According to PET-OMat-S (machine-learned potential), Ni3PtAg2Cu2Al8 [Fmm2, no. 42] has a volume of 14.1 Å³/atom.